Computed values

r2SCAN+rVV10 gives a bilayer of MoSSe (S-Mo-Se from the bottom) in AbA CaC stacking (site letters run upward through the stack, cations lowercase and anions uppercase) (remark: not checked against measurements) a VBM at Γ relative to the vacuum level above of -4.668 eV, a fraction of the VBM probability density in layer 1 from the bottom of 84 %, a fraction of the VBM probability density in layer 2 from the bottom of 16 %, a CB edge position (K point) vs. top vacuum level of -3.832 eV, a contribution of layer 1 from the bottom to the conduction band minimum of 0.00 % and a contribution of layer 2 from the bottom to the conduction band minimum of 100 %.